When trigonal Nb2WMoSe8 [P3m1] is calculated with r2SCAN+rVV10, the lattice parameter along the a axis is 3.382 Å and the c is 26.01 Å. We ran PBEsol on orthorhombic Zr3Te2Se [Cmcm] and found that its longitudinal wave velocity of the polycrystalline aggregate is 5.113 km s⁻¹, its transverse elastic wave velocity in the polycrystal is 2.962 km s⁻¹ and its Θ_D (elastic) is 349.6 K. We ran SevenNet-0 (machine-learned potential) on rhombohedral Sr3TaNbO8 [R3m] and found that its enthalpy of formation is -2.93 eV/atom. We ran r2SCAN on a (110) slab of Zr2AsN (thickness ≈ 8 Å, indexed as {100} in the underlying cubic cell, C substituted for the outermost As) and found that its WF is 2.80 eV. When monoclinic Li4Ba2Cd4SiGe3 [Cm] is calculated with PET-OMat-S (machine-learned potential), the enthalpy of formation is -0.38 eV/atom. When the (110) face of tetragonal Hf5CN4 [I4/mmm] (9.0 Å slab) is calculated with LDA, the average DOS within approximately ±0.2 eV of the Fermi level is 0.250 states/eV per atom. When a substitutional selenium impurity at the sulfur site (SeS) (site 3 of 3) in orthorhombic AgHg2BS4 [Pmn21] (1 out of 16) is calculated with rMS-RPBEl (remark: doubtful: it includes the strain energy of another functional's geometry), the energy of substitution is 0.03 eV. We ran PBEsol on a neutral molybdenum vacancy defect (VMo) (next to 8 Nb) in trigonal Nb4Mo5 [P-3m1] (in the niobium-rich limit, using a cell of 36 atoms) and found that its E_form is 2.90 eV. We ran PBEsol on a substitutional strontium impurity at the calcium site (SrCa) in hexagonal Ca2PdAl3 [P63/mmc] (1 out of 12) and found that its energy of substitution is 0.46 eV. We ran r2SCAN on rhombohedral ZrFeNiPd3 [R3m] and found that its average DOS within approximately ±0.4 eV of the Fermi level is 0.807 states/eV per atom, its degree of spin polarisation around E_F is -52.98 % and its max. atomic spin moment m_s is 3.271 Bohr magnetons. We ran r2SCAN on the (110) surface of Ru4CoAl5 [P4/mmm] (4.2 Å film) and found that its WF is 4.70 eV. When Y3GeC [Pm-3m] is calculated with PBEsol, the average DOS within approximately ±0.4 eV of the Fermi level is 0.414 states/eV per atom, the Voigt–Reuss–Hill shear modulus is 66.31 GPa, the Hill-averaged Young's modulus is 159.1 GPa, the C11 is 204.9 GPa, the C12 is 30.16 GPa and the C44 is 55.08 GPa. When a (11-20) film of RhCo3Pt (about 8 Å thick, with Ni for the outermost Rh) is calculated with HSE06, the WF is 4.29 eV. We ran optB88-vdW on the (110) face of cubic ScAuZnAl [F-43m] (4.5 Å slab) (remark: doubtful: it includes the strain energy of another functional's geometry) and found that its surface energy γ is 1.20 J/m^2. When the (10-10) face of trigonal CoNi2Cu2 [P-3m1] (8.6 Å slab) is calculated with HSE06, the WF is 4.00 eV. We ran HSE06 on a neutral silver self-interstitial (Ag_{i}) in tetragonal Mg2Au9Ag [P4/mmm] (48-atom supercell, referenced to the pure elements) (remark: doubtful: it includes the strain energy of another functional's geometry) and found that its E_form is 3.48 eV. We ran SevenNet-l3i5+D3(BJ) (machine-learned potential) on B substituting for C in NaCN4H3O [Pmma] (1 in 4) and found that its energy of substitution is -0.22 eV. We ran r2SCAN on a substitutional tungsten impurity at the manganese site (WMn) in B2 NiMn [Pm-3m] (W doping level: 6.25%) and found that its lattice parameter along the a axis is 2.925 Å, its average bond length at the dopant site (8 nearest neighbors) is 2.524 Å and its volume change per atom is 0.603 %. We ran BEEF-vdW on a substitutional selenium impurity at the oxygen site (SeO) in spinel GeCu2O4 [I41/amd] (1 out of 16) and found that its calculated ε(lowest unoccupied) − ε(highest occupied) is 0.000 eV. When a neutral Mg-on-Sb antisite in BaMg2Sb2 [C2/c] (40-atom cell, from the pure elements) is calculated with LDA (remark: doubtful: it includes the strain energy of another functional's geometry), the E_form is 3.24 eV. We ran PBEsol on the (110) face of tetragonal Y5Ru4Ni [P4/mmm] (4.8 Å slab) and found that its surface energy γ is 1.37 J/m^2. When orthorhombic BaPbSr2Hf2S8 [Amm2] is calculated with HISS (remark: doubtful), the harmonic mean of the directional hole effective masses is 0.898 m_0. We ran mBEEF on a substitutional arsenic impurity at the sulfur site (AsS) (site 3 of 3) in monoclinic TiSnS2Se2 [Cm] (1 out of 12) and found that its average DOS within approximately ±0.4 eV of the Fermi level is 0.275 states/eV per atom. When a neutral silver-on-titanium antisite defect (AgTi) (next to 3 Ag, 5 Al, 4 Cu and 4 Ti) in orthorhombic Ti2AgCuAl2 [Amm2] (simulation box of 36 atoms) is calculated with HSE06, the average DOS within approximately ±0.4 eV of the Fermi level is 0.378 states/eV per atom, the degree of spin polarisation around E_F is 3.58 %, the cell spin magnetic moment is 15.52 Bohr magnetons and the max. atomic spin moment m_s is 1.309 Bohr magnetons.